Formula & Symmetry & Functional & Result \\
\hline
tetragonal Ti$_{2}$TaPt & P4$_{2}$/mmc & r²SCAN & worst-axis resistivity scaling figure of merit ρ$_{0}$ × λ 20.3 ×10⁻¹⁶ Ω m² \\
triclinic CoTe$_{2}$I & P-1 & r2SCAN+rVV10 & worst-axis resistivity scaling figure of merit ρ$_{0}$ × λ 92.7 ×10⁻¹⁶ Ω m² \\
tetragonal Ca$_{2}$ZnGa & P4/mmm & r²SCAN & worst-axis resistivity scaling figure of merit ρ$_{0}$ × λ 16.0 ×10⁻¹⁶ Ω m² \\
tetragonal MgZr$_{2}$Sn & I4/mmm & r²SCAN & worst-axis resistivity scaling figure of merit ρ$_{0}$ × λ 37.8 ×10⁻¹⁶ Ω m² \\
NaZn3(CO3)4 & R32 & r²SCAN & worst-axis resistivity scaling figure of merit ρ$_{0}$ × λ 107 ×10⁻¹⁶ Ω m²; transport spin polarisation -100 % \\
monoclinic CaAgSnTe$_{3}$ & P2$_{1}$/m & r2SCAN+rVV10 & worst-axis resistivity scaling figure of merit ρ$_{0}$ × λ 109 ×10⁻¹⁶ Ω m² \\
tetragonal La$_{2}$Au$_{4}$GaSi$_{3}$ & P-4m2 & r²SCAN & worst-axis resistivity scaling figure of merit ρ$_{0}$ × λ 26.0 ×10⁻¹⁶ Ω m² \\
orthorhombic Ca$_{3}$Ge$_{5}$ & Cmcm & r²SCAN & worst-axis resistivity scaling figure of merit ρ$_{0}$ × λ 37.0 ×10⁻¹⁶ Ω m² \\
Ca2Pt4Sn3Sb & P-4m2 & r²SCAN & worst-axis resistivity scaling figure of merit ρ$_{0}$ × λ 81.6 ×10⁻¹⁶ Ω m² \\
orthorhombic Y$_{2}$Co$_{2}$Zn & Immm & r²SCAN & worst-axis resistivity scaling figure of merit ρ$_{0}$ × λ 20.2 ×10⁻¹⁶ Ω m²; transport spin polarisation 49 % \\
orthorhombic ScIrB$_{4}$ & Pbam & r²SCAN & worst-axis resistivity scaling figure of merit ρ$_{0}$ × λ 24.2 ×10⁻¹⁶ Ω m² \\
tetragonal ordered Pd$_{7}$In$_{0.5}$Ga$_{0.5}$ & P4/mmm & r²SCAN & worst-axis resistivity scaling figure of merit ρ$_{0}$ × λ 10.5 ×10⁻¹⁶ Ω m² \\
hexagonal CaPd$_{3}$Sn$_{2}$ & P6/mmm & r²SCAN & worst-axis resistivity scaling figure of merit ρ$_{0}$ × λ 20.2 ×10⁻¹⁶ Ω m² \\
hexagonal CaLaPd$_{4}$In$_{2}$ & P-6m2 & r²SCAN & worst-axis resistivity scaling figure of merit ρ$_{0}$ × λ 20.3 ×10⁻¹⁶ Ω m² \\
trigonal CuMnAsO$_{6}$ & P-31c & r2SCAN+U & worst-axis resistivity scaling figure of merit ρ$_{0}$ × λ 161 ×10⁻¹⁶ Ω m²; transport spin polarisation 100 % \\
tetragonal Ti$_{3}$P & I-4 & r²SCAN & worst-axis resistivity scaling figure of merit ρ$_{0}$ × λ 42.6 ×10⁻¹⁶ Ω m² \\
orthorhombic LaMg$_{2}$GaN & Cmcm & r²SCAN & worst-axis resistivity scaling figure of merit ρ$_{0}$ × λ 354 ×10⁻¹⁶ Ω m² \\
Co$_2$CeAs$_2$ & I4/mmm, No. 139 & r²SCAN & worst-axis resistivity scaling figure of merit ρ$_{0}$ × λ 21.7 ×10⁻¹⁶ Ω m²; transport spin polarisation 75 % \\
tetragonal La$_{2}$CoPtC & P4/mmm & r²SCAN & worst-axis resistivity scaling figure of merit ρ$_{0}$ × λ 21.5 ×10⁻¹⁶ Ω m² \\
Mg3Ni2Sn2 & R-3m & r²SCAN & worst-axis resistivity scaling figure of merit ρ$_{0}$ × λ 15.8 ×10⁻¹⁶ Ω m² \\
orthorhombic Ca$_{3}$Pt$_{2}$Ag & Cmmm & r²SCAN & worst-axis resistivity scaling figure of merit ρ$_{0}$ × λ 21.7 ×10⁻¹⁶ Ω m² \\
orthorhombic BaIr$_{2}$Zn$_{5}$ & Immm & r²SCAN & worst-axis resistivity scaling figure of merit ρ$_{0}$ × λ 27.5 ×10⁻¹⁶ Ω m² \\
Sr4IrGa3 & Pmm2 & r²SCAN & worst-axis resistivity scaling figure of merit ρ$_{0}$ × λ 42.2 ×10⁻¹⁶ Ω m² \\
orthorhombic ScZrIr$_{2}$Ga$_{4}$ & Amm2 & r²SCAN & worst-axis resistivity scaling figure of merit ρ$_{0}$ × λ 24.5 ×10⁻¹⁶ Ω m² \\